First-principles data

formula  system  theory  doublet–quartet gap, E_doublet − E_quartet [kJ mol⁻¹]
gaseous Co(SiHCl2)(tmeda)Cl  tmeda: tetramethylethylenediamine  PBE0-D3(BJ)//ωB97X-D3(BJ)  45.2